Compound	Symmetry	Case	Method	Result
trigonal Hf1 Pd2 S6	P$\bar{3}$m1, #164	-	r2SCAN+rVV10	formation enthalpy -0.8 eV per atom
cubic Al6 Cl1 F1 K4 O24 Si6 Tl4	P23, #195	temperature: 300	HSE	c-axis lattice thermal conductivity at 300 K from the Boltzmann transport equation with HSE06 1.23 W/m·K
monoclinic Ir1 O9 V3	C2/c, #15	-	r2SCAN+U	D$_{calc}$ 4.07 g/cc; energy above the convex hull of competing phases 17 meV per atom
cubic Mg2 O8 W3	P2$_1$3, #198	-	r²SCAN	formation enthalpy -2.3 eV per atom
Fe8Co3Ga	P4/mmm	-	r²SCAN	volume 12 Å³/atom
trigonal Ga1 In1 Mo1 O6	P321, #150	-	r²SCAN	formation enthalpy -2.0 eV per atom
Cs8Cd9Te15	Cm	-	r2SCAN+rVV10	D$_{calc}$ 5.28 g/cc; energy above the convex hull of competing phases 34 meV per atom; atomization energy per atom 2.59 eV per atom
HoNiZnSi2	P4/nmm	-	r²SCAN	volume 16 Å³/atom